Q: What does transition-state theory on r2SCAN+rVV10 give for tetrakis(ethylmethylamido)hafnium adsorbed on Mo(110) (clean surface) (in-plane cell area 1.12 nm²) (remark: crowded by its periodic images)?
A: The Arrhenius activation energy of molecular desorption at 250 °C is 3.63 eV, the log10(ν_des / s⁻¹) for desorption of the intact molecule at 250 °C is 23.0, the log10 k_des (k_des in s⁻¹) for desorption of the intact molecule at 150 °C is -20.3, the log10 k_des (k_des in s⁻¹) for desorption of the intact molecule at 250 °C is -12.0, the log10 k_des (k_des in s⁻¹) for desorption of the intact molecule at 350 °C is -6.4 and the log10 k_des (k_des in s⁻¹) for desorption of the intact molecule at 450 °C is -2.3.

Task: estimate the transition-state theory on optB88-vdW//r2SCAN+rVV10 result for H2O adsorbed on a full inhibitor layer of acetylacetone (enol) (bound by Hacac + OH* → C5H7O2* + H2O; 2.0 per nm²) on a-TiO₂ (4.1 OH/nm²) (in-plane cell area 1.46 nm²) (remark: r2SCAN+rVV10 missed its lab check on layers' densities and losses; one patch of a glass that a learned potential made).
Answer: Arrhenius activation energy of molecular desorption at 250 °C 0.61 eV, log10 k_des (k_des in s⁻¹) for desorption of the intact molecule at 150 °C 8.6, log10 k_des (k_des in s⁻¹) for desorption of the intact molecule at 250 °C 10.0, log10 k_des (k_des in s⁻¹) for desorption of the intact molecule at 350 °C 10.9 and log10 k_des (k_des in s⁻¹) for desorption of the intact molecule at 450 °C 11.6

Task: estimate the transition-state theory on r2SCAN+rVV10 result for Hf(NO3)4 adsorbed on a full inhibitor layer of acetylacetone (enol) (bound by Hacac → C5H7O2* + ½ H2; 2.7 per nm²) on Cu(111) (clean surface) (in-plane cell area 1.48 nm²) (remark: not checked against measurements; the inhibitors move aside, over an unknown barrier; with estimated vibrations).
Answer: Arrhenius activation energy of molecular desorption at 250 °C 1.82 eV, log10(ν_des / s⁻¹) for desorption of the intact molecule at 250 °C 17.8, log10 k_des (k_des in s⁻¹) for desorption of the intact molecule at 150 °C -4.0, log10 k_des (k_des in s⁻¹) for desorption of the intact molecule at 250 °C 0.2 and log10 k_des (k_des in s⁻¹) for desorption of the intact molecule at 350 °C 3.0

Q: What does transition-state theory on r2SCAN+rVV10 give for MoF6 adsorbed on a full inhibitor layer of butylphosphonic acid (bound by BuPO3H2 → PC4H10O3* + ½ H2; 5.6 per nm²) on bare TiN(100) surface (in-plane cell area 1.78 nm²) (remark: not checked against measurements; the adsorbed precursor is ionized, so this holds only at about one per cell; with estimated vibrations)?
A: The Arrhenius activation energy of molecular desorption at 400 °C is 1.06 eV, the log10(ν_des / s⁻¹) for desorption of the intact molecule at 400 °C is 15.3, the log10 k_des (k_des in s⁻¹) for desorption of the intact molecule at 250 °C is 5.1, the log10 k_des (k_des in s⁻¹) for desorption of the intact molecule at 400 °C is 7.4 and the log10 k_des (k_des in s⁻¹) for desorption of the intact molecule at 550 °C is 8.8.